At the r²SCAN level, monoclinic Pd4LaSr3As4 (C2/m) shows a calculated E_g of 0.00 eV.
At the SOGGA11-X level, monoclinic lanthanum tantalate (LaTaO4) (P2/c) shows a calculated E_g of 7.74 eV.